Simulation summary

Q: What does r2SCAN give for intermetallic CaMgInZn3 in I4/mmm (remark: doubtful: the cell and its end members may not have kept one structure)?
A: The mixing enthalpy with respect to P4/mmm CaMg2Zn3 and P4/mmm CaIn2Zn3 is -7.348 meV atom⁻¹.